With transition-state theory on r2SCAN+rVV10, we obtain for the reaction P=O + H2 → P(H)-OH of one molecule with one P=O bond in borophosphosilicate glass (BPSG) with 3 B and 2 P atoms per 14 Si atoms (Si28B6P4O75 cell) (at one 1.46 Å bond picked for a low transition state, with the attacked P bonded to O at 1.46, O at 1.56, O at 1.57 and O at 1.58 Å, and the double bond's O to 1 P) (remark: not checked against measurements; the glass is a bond-switching model; other bonds change too; the highest of 2 saddles; no tunnelling or back reaction) a lg A at 25 °C (prefactor A in s⁻¹, incl. ZPVE contribution) of 11.9, a log₁₀ k (k in s⁻¹, from the reactant complex, 400 °C) of 2.6, a log10(r/s⁻¹) for the per-bond rate r at 400 °C and an equilibrium gas pressure of 1 bar of -5.4, a lg A at 400 °C (prefactor A in s⁻¹, incl. ZPVE contribution) of 11.8, a log₁₀ k (k in s⁻¹, from the reactant complex, 900 °C) of 6.4 and a log10(r/s⁻¹) for the per-bond rate r at 900 °C and an equilibrium gas pressure of 1 bar of -0.6.